monoclinic Pb2YSbO6 (C2/c, monoclinic), 300 K / r2SCAN / lattice thermal conductivity 1.4 W/(m K) / isotopically pure lattice thermal conductivity 1.4 W/(m K) / lattice thermal conductivity in 100 nm grains 1.2 W/(m K) / lattice thermal diffusivity 0.59 mm²/s / isochoric heat capacity 2.37 MJ/(m³ K) / heat capacity weighted anharmonic linewidth percent of frequency 5.2
orthorhombic Tb2TiO5 (terbium titanium oxide) (Pnma, orthorhombic), 300 K / r2SCAN / lattice thermal conductivity (a) 5.8 W/(m K) / lattice thermal conductivity (b) 11 W/(m K) / lattice thermal conductivity (c) 6.3 W/(m K)
cubic RbSm3F10 (rubidium samarium fluoride) (Fm-3m, cubic), 300 K / r2SCAN / lattice thermal conductivity 2.9 W/(m K) / isotopically pure lattice thermal conductivity 2.9 W/(m K) / lattice thermal conductivity in 100 nm grains 2.1 W/(m K) / lattice thermal diffusivity 1.2 mm²/s / isochoric heat capacity 2.45 MJ/(m³ K) / heat capacity weighted anharmonic linewidth percent of frequency 3.3
perovskite CaHfS3, 600 K / r2SCAN / lattice thermal conductivity (a) 1.3 W/(m K) / lattice thermal conductivity (b) 1.4 W/(m K) / lattice thermal conductivity (c) 1.2 W/(m K)